First-principles data

| formula | system | functional | remark | result |
|---|---|---|---|---|
| amorphous In-Ga-O with In:Ga = 2:1 | O atom (bonded to 3 In and 1 Ga; 3.54 Å from the defect) at interstitial H (charge +1; as a hydroxyl; nearest metals In at 2.3 Å, In at 2.6 Å, In at 2.7 Å, In at 2.7 Å and Ga at 3.0 Å) | HSE06 on r2SCAN geometries | such values missed their lab check; a learned potential made the glass | ¹⁷O quadrupole coupling constant (C_Q) 2.92 MHz |
| In-Ga-Zn oxide (amorphous, 3:2:1 metal atomic ratio) | O atom (bonded to 3 In and 1 Zn; to 4 In and 1 Zn without the defect; 3.11 Å from the defect) at an O vacancy holding two H (charge +2; as one H on metal and a hydroxyl; the missing O was bonded to 2 In, 1 Ga and 1 Zn; nearest metals Zn at 1.8 Å, Ga at 1.9 Å, In at 2.8 Å, In at 2.8 Å and In at 3.2 Å) | LAK on r2SCAN geometries | such values missed their lab check; a learned potential made the glass | ¹⁷O quadrupole coupling constant (C_Q) -1.82 MHz |
| amorphous InGaZnO4 (cooled at 3 K/ps) | O atom (bonded to 1 In and 3 Zn; 3.78 Å from the defect) at an O vacancy (charge 0; the missing O was bonded to 2 In and 2 Zn; nearest metals In at 1.9 Å, In at 1.9 Å, Zn at 2.2 Å, Zn at 2.3 Å and Ga at 3.4 Å) | DFT (r2SCAN) | such values missed their lab check; a learned potential made the glass | ¹⁷O quadrupole coupling constant (C_Q) -3.03 MHz; quadrupolar asymmetry 0.62 |
| In-Ga-Zn oxide (amorphous, 1:3:6 metal atomic ratio) | O atom (neighbours Ga at 1.90 Å (which has 4 O), Zn at 1.97 Å (4 O), Zn at 1.98 Å (4 O), Zn at 2.06 Å (3 O); 2.71 Å from the defect) at an O vacancy holding one H (charge +1; as H on metal; the missing O was bonded to 4 Zn; nearest metals Zn at 2.0 Å, Zn at 2.0 Å, Zn at 2.9 Å, Zn at 2.9 Å and Zn at 3.3 Å) | HSE06 on r2SCAN geometries | such values missed their lab check; a learned potential made the glass | ¹⁷O quadrupole coupling constant (C_Q) -2.83 MHz; quadrupolar asymmetry 0.75 |
| amorphous Ga-Zn-O with Ga:Zn = 5:1 | O atom (bonded to 3 Ga at 1.85 to 1.97 Å), melt-quench model no. 3, without defects | DFT (r2SCAN) | such values missed their lab check; a learned potential made the glass | ¹⁷O quadrupole coupling constant (C_Q) 3.47 MHz; quadrupolar asymmetry 0.53 |
| In-Ga-Zn oxide (amorphous, 1:4:1 metal atomic ratio) | O atom (neighbours Ga at 1.91 Å (which has 5 O), Ga at 2.02 Å (4 O), In at 2.32 Å (6 O), In at 2.35 Å (6 O); 1.75 Å from the defect) at an O vacancy (charge +2; the missing O was bonded to 3 Ga; nearest metals Ga at 1.6 Å, Ga at 2.3 Å, Ga at 3.0 Å, Ga at 3.2 Å and Ga at 3.3 Å) | LAK on r2SCAN geometries | such values missed their lab check; a learned potential made the glass; includes a lasting rearrangement of the glass | ¹⁷O quadrupole coupling constant (C_Q) -2.69 MHz; quadrupolar asymmetry 0.82 |
| amorphous In-Ga-O with In:Ga = 1:2 | O atom (bonded to 3 Ga at 1.83 to 2.04 Å), melt-quench model no. 8, without defects | DFT (r2SCAN) | such values missed their lab check; a learned potential made the glass | ¹⁷O quadrupole coupling constant (C_Q) 4.82 MHz; quadrupolar asymmetry 0.26 |
| In-Ga-Zn oxide (amorphous, 2:1:3 metal atomic ratio) | O atom (neighbours Zn at 2.03 Å (which has 4 O), In at 2.10 Å (5 O), Zn at 2.17 Å (5 O), In at 2.17 Å (6 O); 3.36 Å from the defect) at an O vacancy (charge 0; the missing O was bonded to 2 In and 2 Zn; nearest metals Zn at 1.4 Å, In at 1.8 Å, Zn at 1.9 Å, In at 2.5 Å and In at 3.5 Å) | LAK on r2SCAN geometries | such values missed their lab check; a learned potential made the glass | ¹⁷O quadrupole coupling constant (C_Q) 1.79 MHz; quadrupolar asymmetry 0.54 |
| amorphous In-Zn-O with In:Zn = 5:1 | O atom (bonded to 4 In; 3.12 Å from the defect) at interstitial H (charge -1; as a hydroxyl; nearest metals Zn at 2.4 Å, In at 2.6 Å, In at 2.9 Å, In at 3.0 Å and In at 3.0 Å) | LAK on r2SCAN geometries | such values missed their lab check; a learned potential made the glass; the structure isn't a minimum in HSE06; it may ionize in a larger cell; metals trap two of the electrons, and in HSE06 such forms are almost never as stable as charge +1; includes a lasting rearrangement of the glass | ¹⁷O quadrupole coupling constant (C_Q) -1.85 MHz |
| amorphous Ga-Zn-O with Ga:Zn = 2:1 | O atom (bonded to 2 Ga and 1 Zn; 3.33 Å from the defect) at an O vacancy (charge 0; the missing O was bonded to 2 Ga and 1 Zn; nearest metals Ga at 1.6 Å, Zn at 1.8 Å, Ga at 2.3 Å, Ga at 2.5 Å and Zn at 3.4 Å) | LAK on r2SCAN geometries | such values missed their lab check; a learned potential made the glass | ¹⁷O quadrupole coupling constant (C_Q) 5.02 MHz |
| amorphous Ga-Zn-O with Ga:Zn = 1:5 | O atom (bonded to 1 Ga and 2 Zn; 2.99 Å from the defect) at interstitial H (charge -1; as a hydroxyl; nearest metals Ga at 2.3 Å, Zn at 2.6 Å, Zn at 2.7 Å, Ga at 2.7 Å and Ga at 3.4 Å) | DFT (r2SCAN) | such values missed their lab check; a learned potential made the glass; metals trap two of the electrons, and in HSE06 such forms are almost never as stable as charge +1 | ¹⁷O quadrupole coupling constant (C_Q) 5.07 MHz; quadrupolar asymmetry 0.49 |
| In-Ga-Zn oxide (amorphous, 4:1:1 metal atomic ratio) | O atom (bonded to 3 In and 1 Zn; 2.80 Å from the defect) at an O vacancy (charge +2; the missing O was bonded to 2 In and 1 Ga; nearest metals Ga at 2.2 Å, In at 2.3 Å, In at 2.4 Å, Zn at 3.0 Å and In at 3.0 Å) | DFT (r2SCAN) | such values missed their lab check; a learned potential made the glass; includes a lasting rearrangement of the glass | ¹⁷O quadrupole coupling constant (C_Q) -2.91 MHz; quadrupolar asymmetry 0.22 |